First-principles data

isolated slab with 6 metal-atom layers built from bulk P21/c HfO2 in the (-111) orientation, H2O-covered faces (2 per face), doped with 2 Y on Hf sites and 1 O vacancy per 44 Å² cell, dopants one cation layer below the surface by r2SCAN on r2SCAN+rVV10 geometries (remark: the same calculation in r2SCAN+rVV10 missed its lab check) -> dopant segregation energy E_seg referenced to the film's middle layers (negative when segregation is favoured) -0.201 eV per Y